Calculated properties

Task: estimate the PBEsol+SOC result for monoclinic GdRuGe2 (No. 11).
Answer: density of states within about 0.2 eV of the Fermi level 0.497 states/eV per atom, largest spin moment on one atom 6.735 μB and largest orbital moment on one atom, in size 0.071 μB

Q: What does MACE-MPA-0 (machine-learned potential) give for cubic TiRuFeGe (No. 216) (remark: without LO-TO splitting)?
A: The top optical phonon is 254 cm-1.

Task: estimate the HISS result for D022 NbAl3 (No. 139) (+0.75% shear strain between [100] and [001]).
Answer: calculated band gap 0.00 eV
In the lab, unstrained NbAl3 (tI8 (Al3Ti type), I4/mmm) shows a band gap of 0 eV (a metal, no gap).

Task: estimate the rev-vdW-DF2 result for monoclinic TiTaSe4 (No. 12).
Answer: volume 21.7 Å³/atom